wurtzite SiGe in P63mc; r2SCAN meta-GGA; G_Hill: 63.87 GPa; polycrystalline Young's modulus (Hill): 152.8 GPa; C11: 178.9 GPa; C12: 42.80 GPa; C13: 25.97 GPa
K2YBiS4 in P2/m, monoclinic; PET-OMAD-S (machine-learned potential); G_Hill: 26.30 GPa; polycrystalline Young's modulus (Hill): 65.40 GPa; ν (Hill average): 0.243; polycrystalline longitudinal elastic wave velocity v_l: 4.369 km/s; speed of sound (shear waves, polycrystal): 2.545 km/s; θ_D from elastic constants: 284.5 K
SrAsF in Cmcm, orthorhombic; SevenNet-l3i5 (machine-learned potential) (remark: doubtful: it relaxed to a cell whose proportions differ from the given one's by over 8%); G_Hill: 21.51 GPa; polycrystalline Young's modulus (Hill): 56.31 GPa; ν (Hill average): 0.309; polycrystalline longitudinal elastic wave velocity v_l: 3.994 km/s; speed of sound (shear waves, polycrystal): 2.100 km/s; θ_D from elastic constants: 255.0 K
CaBiPO6 in P312, trigonal; SevenNet-0 (machine-learned potential); G_Hill: 44.77 GPa; polycrystalline Young's modulus (Hill): 117.9 GPa; C11: 220.2 GPa; C12: 128.0 GPa; C13: 51.30 GPa; C33: 132.2 GPa
LaIr2Zn2 in I4/mmm, tetragonal; MACE-MPA-0 (machine-learned potential); G_Hill: 18.89 GPa; polycrystalline Young's modulus (Hill): 53.37 GPa; C11: 147.7 GPa; C12: 53.66 GPa; C13: 97.09 GPa; C33: 140.0 GPa
Fe3Co3Pd2 in Fmmm, orthorhombic; EAM (force field); G_Hill: 51.50 GPa; polycrystalline Young's modulus (Hill): 139.7 GPa; ν (Hill average): 0.356; polycrystalline longitudinal elastic wave velocity v_l: 4.979 km/s; speed of sound (shear waves, polycrystal): 2.351 km/s; θ_D from elastic constants: 340.2 K
Sr2CaGa2As4 in C2/m, monoclinic; PET-MAD-S 1.6 (machine-learned potential); G_Hill: 24.37 GPa; polycrystalline Young's modulus (Hill): 61.92 GPa; ν (Hill average): 0.270; polycrystalline longitudinal elastic wave velocity v_l: 4.026 km/s; speed of sound (shear waves, polycrystal): 2.259 km/s; θ_D from elastic constants: 255.0 K
BaSiS3 in C2/m, monoclinic; PET-OMat-S (machine-learned potential); G_Hill: 11.93 GPa; polycrystalline Young's modulus (Hill): 31.33 GPa; ν (Hill average): 0.313; polycrystalline longitudinal elastic wave velocity v_l: 3.641 km/s; speed of sound (shear waves, polycrystal): 1.900 km/s; θ_D from elastic constants: 212.8 K
Pb2Ge3C in P3m1, trigonal; MACE-MPA-0 (machine-learned potential); G_Hill: 12.25 GPa; polycrystalline Young's modulus (Hill): 33.37 GPa; C11: 66.77 GPa; C12: 32.91 GPa; C13: 22.83 GPa; C33: 72.97 GPa
Hf4O4TeS3 in Amm2, orthorhombic; SevenNet-0+D3(BJ) (machine-learned potential); G_Hill: 37.40 GPa; polycrystalline Young's modulus (Hill): 93.56 GPa; Γ-point frequency of the computational cell's topmost phonon branch: 691.2 1/cm; energy relative to the I4mm ordering with 57% unlike pairs: -3.706 meV per atom; ν (Hill average): 0.251
Sc2Co3Si in P6_3/mmc, hexagonal; PET-OMat-S (machine-learned potential); G_Hill: 66.70 GPa; polycrystalline Young's modulus (Hill): 173.9 GPa; C11: 253.9 GPa; C12: 86.48 GPa; C13: 96.95 GPa; C33: 263.3 GPa
Sr2CaBi2 in Cmc2_1, orthorhombic; r2SCAN meta-GGA (remark: doubtful: it relaxed to a cell whose proportions differ from the given one's by over 8%); G_Hill: 14.24 GPa; polycrystalline Young's modulus (Hill): 35.91 GPa; ν (Hill average): 0.261; polycrystalline longitudinal elastic wave velocity v_l: 2.877 km/s; speed of sound (shear waves, polycrystal): 1.636 km/s
Zr2RhCu3Al2 in P3m1, trigonal; PET-OMat-S (machine-learned potential); G_Hill: 54.46 GPa; polycrystalline Young's modulus (Hill): 143.6 GPa; C11: 206.8 GPa; C12: 99.23 GPa; C13: 89.08 GPa; C33: 219.5 GPa
Be2Hg2Se3Te in Cm, monoclinic; PET-OMat-S (machine-learned potential); G_Hill: 14.50 GPa; polycrystalline Young's modulus (Hill): 39.52 GPa; ν (Hill average): 0.362; polycrystalline longitudinal elastic wave velocity v_l: 3.200 km/s; speed of sound (shear waves, polycrystal): 1.486 km/s; θ_D from elastic constants: 170.9 K
CoAl4Cu3 in P3m1, trigonal; EAM (force field) (remark: doubtful: it relaxed to a cell whose proportions differ from the given one's by over 8%); G_Hill: 26.84 GPa; polycrystalline Young's modulus (Hill): 72.81 GPa; C11: 129.4 GPa; C12: 78.18 GPa; C13: 56.19 GPa; C33: 122.9 GPa
LuRu in Pm-3m, cubic, using the ScRu cell parameters; PET-OMat-S (machine-learned potential); G_Hill: 67.14 GPa; polycrystalline Young's modulus (Hill): 180.7 GPa; C11: 312.1 GPa; C12: 136.5 GPa; C44: 56.06 GPa; ν (Hill average): 0.346
HgZnSe2 in P6_3mc, hexagonal; DFT (PBEsol); G_Hill: 18.88 GPa; polycrystalline Young's modulus (Hill): 50.91 GPa; C11: 77.99 GPa; C12: 44.72 GPa; C13: 39.61 GPa; C33: 102.2 GPa
NaCaTlGe in F-43m, cubic; rev-vdW-DF2; G_Hill: 22.29 GPa; polycrystalline Young's modulus (Hill): 54.97 GPa; C11: 64.33 GPa; C12: 19.36 GPa; C44: 22.15 GPa; ν (Hill average): 0.233
TiTa2Mo6 in P-31m, trigonal; SevenNet-0 (machine-learned potential); G_Hill: 39.52 GPa; polycrystalline Young's modulus (Hill): 112.0 GPa; C11: 285.7 GPa; C12: 212.1 GPa; C13: 184.5 GPa; C33: 298.1 GPa
MoCo3Si5 in P3m1, trigonal; PET-OMat-S (machine-learned potential); G_Hill: 78.00 GPa; polycrystalline Young's modulus (Hill): 201.2 GPa; C11: 258.8 GPa; C12: 99.14 GPa; C13: 112.8 GPa; C33: 267.5 GPa
Nb2Au in C2/m, monoclinic; PET-OMat-S (machine-learned potential); G_Hill: 40.60 GPa; polycrystalline Young's modulus (Hill): 112.1 GPa; ν (Hill average): 0.380; polycrystalline longitudinal elastic wave velocity v_l: 4.237 km/s; speed of sound (shear waves, polycrystal): 1.863 km/s; θ_D from elastic constants: 238.4 K
Ta4RhFe3 in P4/mmm; PET-OMat-S (machine-learned potential); G_Hill: 51.70 GPa; polycrystalline Young's modulus (Hill): 143.4 GPa; C11: 280.9 GPa; C12: 157.6 GPa; C13: 187.7 GPa; C33: 273.0 GPa
Li3BiO4 in I-43m, cubic; DFT (PBEsol); G_Hill: 46.60 GPa; polycrystalline Young's modulus (Hill): 118.3 GPa; C11: 123.9 GPa; C12: 66.35 GPa; C44: 64.37 GPa
Cs2MoOCl5 in I4mm, tetragonal; MACE-MPA-0 (machine-learned potential); G_Hill: 2.97 GPa; polycrystalline Young's modulus (Hill): 7.91 GPa; C11: 7.71 GPa; C12: 4.96 GPa; C13: 9.32 GPa; C33: 27.37 GPa